Task: estimate the r²SCAN, with independent particles result for HfAu (P4/mmm).
Answer: film k at 365 nm 1.46 and optical constant n of the film at a wavelength of 365 nm 2.40

Task: estimate the r²SCAN, with independent particles result for Hf5Pb2 (Cmcm).
Answer: film k at 365 nm 2.16 and optical constant n of the film at a wavelength of 365 nm 2.69

Q: What does r²SCAN, with independent particles give for Y3AlN2 (P6_3/mmc)?
A: The film k at 365 nm is 1.36 and the optical constant n of the film at a wavelength of 365 nm is 1.94.

Q: What does r²SCAN, with independent particles give for Nb3VS6 (P6_322)?
A: The film k at 365 nm is 1.60 and the optical constant n of the film at a wavelength of 365 nm is 3.18.

Q: What does r²SCAN+U with the gap of HSE06, with independent particles give for tetragonal spinel copper chromite?
A: The film k at 365 nm is 0.73 and the optical constant n of the film at a wavelength of 365 nm is 1.91.

Q: What does r²SCAN with the gap of HSE06, with independent particles give for MnTi2S6 (P-3m1)?
A: The film k at 365 nm is 1.34 and the optical constant n of the film at a wavelength of 365 nm is 2.43.

Q: What does r²SCAN, with independent particles give for Nd2Rh2Pd4B (P4/mmm)?
A: The film k at 365 nm is 2.77 and the optical constant n of the film at a wavelength of 365 nm is 2.82.

Q: What does r²SCAN+rVV10, with independent particles give for LiSrSb2 (Pnma)?
A: The film k at 365 nm is 1.99 and the optical constant n of the film at a wavelength of 365 nm is 2.72.

Task: estimate the r²SCAN, with independent particles result for Zr6Ru7Ga16 (Fm-3m).
Answer: film k at 365 nm 1.87 and optical constant n of the film at a wavelength of 365 nm 2.49

Q: What does r²SCAN, with independent particles give for La2Cu2Sn (P4/mbm)?
A: The film k at 365 nm is 2.48 and the optical constant n of the film at a wavelength of 365 nm is 2.25.

Task: estimate the r²SCAN, with independent particles result for PrRuSn (Pnma).
Answer: film k at 365 nm 2.55 and optical constant n of the film at a wavelength of 365 nm 2.81

Task: estimate the r²SCAN, with independent particles result for Ba4LaO5 (I4).
Answer: film k at 365 nm 0.04 and optical constant n of the film at a wavelength of 365 nm 1.97